Simulation summary

## Ti2Pd3Au in P4mm
DFT-r2SCAN results
reflectance at a wavelength of 450 nm: 51 %
reflectance at a wavelength of 550 nm: 50 %
reflectance at a wavelength of 633 nm: 49 %
reflectance at a wavelength of 650 nm: 49 %

## Ba4Pd3 in R-3m
DFT-r2SCAN results
reflectance at a wavelength of 450 nm: 40 %
reflectance at a wavelength of 550 nm: 44 %
reflectance at a wavelength of 633 nm: 46 %
reflectance at a wavelength of 650 nm: 45 %

## Zn₂PtIr₂MgY₃ in Amm2
DFT-r2SCAN results
reflectance at a wavelength of 450 nm: 53 %
reflectance at a wavelength of 550 nm: 54 %
reflectance at a wavelength of 633 nm: 61 %
reflectance at a wavelength of 650 nm: 62 %

## WTb₃B₇ in Cmcm
DFT-r2SCAN results
reflectance at a wavelength of 450 nm: 41 %
reflectance at a wavelength of 550 nm: 42 %
reflectance at a wavelength of 633 nm: 42 %
reflectance at a wavelength of 650 nm: 42 %

## SnAl₅CaBa₄ in P6̄m2
DFT-r2SCAN results
reflectance at a wavelength of 450 nm: 49 %
reflectance at a wavelength of 550 nm: 50 %
reflectance at a wavelength of 633 nm: 53 %
reflectance at a wavelength of 650 nm: 53 %

## Ag₃MgCa₂ in P6₃/mmc
DFT-r2SCAN results
reflectance at a wavelength of 450 nm: 76 %
reflectance at a wavelength of 550 nm: 81 %
reflectance at a wavelength of 633 nm: 84 %
reflectance at a wavelength of 650 nm: 85 %

## SrCaZnSi3 in Fmmm
DFT-r2SCAN results
reflectance at a wavelength of 450 nm: 46 %
reflectance at a wavelength of 550 nm: 30 %
reflectance at a wavelength of 633 nm: 28 %
reflectance at a wavelength of 650 nm: 28 %

## Ni4ZnN in C2/c
DFT-r2SCAN results
reflectance at a wavelength of 450 nm: 48 %
reflectance at a wavelength of 550 nm: 53 %
reflectance at a wavelength of 633 nm: 56 %
reflectance at a wavelength of 650 nm: 56 %

## IrMg₂Si₂ in C2/m
DFT-r2SCAN results
reflectance at a wavelength of 450 nm: 46 %
reflectance at a wavelength of 550 nm: 46 %
reflectance at a wavelength of 633 nm: 46 %
reflectance at a wavelength of 650 nm: 47 %

## Cu₈Ni₄Y in I4/mmm
DFT-r2SCAN results
reflectance at a wavelength of 450 nm: 58 %
reflectance at a wavelength of 550 nm: 59 %
reflectance at a wavelength of 633 nm: 58 %
reflectance at a wavelength of 650 nm: 59 %

## TiPd6In5 in Cmmm
DFT-r2SCAN results
reflectance at a wavelength of 450 nm: 49 %
reflectance at a wavelength of 550 nm: 61 %
reflectance at a wavelength of 633 nm: 64 %
reflectance at a wavelength of 650 nm: 65 %

## AgAu4 in C2/m
DFT-r2SCAN results
reflectance at a wavelength of 450 nm: 42 %
reflectance at a wavelength of 550 nm: 66 %
reflectance at a wavelength of 633 nm: 93 %
reflectance at a wavelength of 650 nm: 93 %

## UHg₂Se₂ in C2/m
r2SCAN+rVV10 results
reflectance at a wavelength of 450 nm: 38 %
reflectance at a wavelength of 550 nm: 35 %
reflectance at a wavelength of 633 nm: 34 %
reflectance at a wavelength of 650 nm: 34 %

## Zn₂PdCaSi in Imm2
DFT-r2SCAN results
reflectance at a wavelength of 450 nm: 54 %
reflectance at a wavelength of 550 nm: 60 %
reflectance at a wavelength of 633 nm: 65 %
reflectance at a wavelength of 650 nm: 65 %

## PdAg₂Rb₃Cl₉ in P3̄m1
r2SCAN+rVV10 results
reflectance at a wavelength of 450 nm: 12 %
reflectance at a wavelength of 550 nm: 29 %
reflectance at a wavelength of 633 nm: 39 %
reflectance at a wavelength of 650 nm: 40 %

## HfScC in Pmmn
DFT-r2SCAN results
reflectance at a wavelength of 450 nm: 32 %
reflectance at a wavelength of 550 nm: 43 %
reflectance at a wavelength of 633 nm: 44 %
reflectance at a wavelength of 650 nm: 45 %

## SnAu₄Ag in C2/m
DFT-r2SCAN results
reflectance at a wavelength of 450 nm: 66 %
reflectance at a wavelength of 550 nm: 76 %
reflectance at a wavelength of 633 nm: 78 %
reflectance at a wavelength of 650 nm: 79 %

## Ta₆O₁₃ in C2/m
DFT-r2SCAN results
reflectance at a wavelength of 450 nm: 20 %
reflectance at a wavelength of 550 nm: 23 %
reflectance at a wavelength of 633 nm: 34 %
reflectance at a wavelength of 650 nm: 37 %

## TaNb4C4 in I4/m
DFT-r2SCAN results
reflectance at a wavelength of 450 nm: 54 %
reflectance at a wavelength of 550 nm: 52 %
reflectance at a wavelength of 633 nm: 57 %
reflectance at a wavelength of 650 nm: 57 %

## V4CuAuC2 in P-6m2
DFT-r2SCAN results
reflectance at a wavelength of 450 nm: 52 %
reflectance at a wavelength of 550 nm: 58 %
reflectance at a wavelength of 633 nm: 61 %
reflectance at a wavelength of 650 nm: 61 %

## NiPt2Ag in R-3m
DFT-r2SCAN results
reflectance at a wavelength of 450 nm: 57 %
reflectance at a wavelength of 550 nm: 62 %
reflectance at a wavelength of 633 nm: 66 %
reflectance at a wavelength of 650 nm: 67 %

## Ta11W in Cmmm
DFT-r2SCAN results
reflectance at a wavelength of 450 nm: 43 %
reflectance at a wavelength of 550 nm: 39 %
reflectance at a wavelength of 633 nm: 47 %
reflectance at a wavelength of 650 nm: 52 %

## AlCo₄S₈ in F4̄3m
DFT-r2SCAN results
reflectance at a wavelength of 450 nm: 42 %
reflectance at a wavelength of 550 nm: 43 %
reflectance at a wavelength of 633 nm: 44 %
reflectance at a wavelength of 650 nm: 43 %

## Ir₃CaGe₂ in P6/mmm
DFT-r2SCAN results
reflectance at a wavelength of 450 nm: 48 %
reflectance at a wavelength of 550 nm: 63 %
reflectance at a wavelength of 633 nm: 63 %
reflectance at a wavelength of 650 nm: 63 %